First-principles data

According to transition-state theory on HSE06-D3(BJ)//r2SCAN+rVV10 with a CCSD(T) cluster correction, the etch step (*O)SiF3 + CH3F(g) → *OCH3 + SiF4(g) (CH3F breaking the last Si-O back bond; once the site has reacted with 2 HF) on a-SiO2 (4.1 F/nm²) (surface Si with pre-reaction bonds to F of 1.56, 1.57 and 1.57 Å and to O of 1.60 Å, of which the 1.60 Å one breaks, lateral cell area 1.45 nm²) (remark: r2SCAN+rVV10 missed its lab check on barriers; one patch of a glass that a learned potential made; one site of one small amorphous model; the surface is metastable, as it has a lower form) has a log₁₀[r(1 Torr, 25 °C)/s⁻¹] for reaction from the gas phase (r per free site) of -46.1, a log₁₀[r(1 Torr, 250 °C)/s⁻¹] for reaction from the gas phase (r per free site) of -26.0, a log₁₀[r(1 Torr, 600 °C)/s⁻¹] for reaction from the gas phase (r per free site) of -15.0, a log₁₀[k(25 °C)/s⁻¹] for reaction from the adsorbed complex of -41.4, a log₁₀[k(250 °C)/s⁻¹] for reaction from the adsorbed complex of -19.3 and a log₁₀[k(600 °C)/s⁻¹] for reaction from the adsorbed complex of -7.5. According to transition-state theory on RPBE//r2SCAN+rVV10, the reaction Ge-H* + Si2Cl6 → Ge-Si(SiCl3)Cl2* + HCl (ligand exchange on a hydrogen-ended surface; SiCl3 = trichlorosilyl) on Ge(100)-(2×1) with H-Ge-Ge-H surface dimers (A = 1.28 nm² per surface cell) (remark: not checked against measurements) has a log10 of the gas-surface reaction rate in s⁻¹ per free site at a reactant gas pressure of 1 Torr and 100 °C of -32.3, a log10 of the gas-surface reaction rate in s⁻¹ per free site at a reactant gas pressure of 1 Torr and 200 °C of -25.3, a log10 of the gas-surface reaction rate in s⁻¹ per free site at a reactant gas pressure of 1 Torr and 300 °C of -20.7 and a log10 of the gas-surface reaction rate in s⁻¹ per free site at a reactant gas pressure of 1 Torr and 400 °C of -17.4.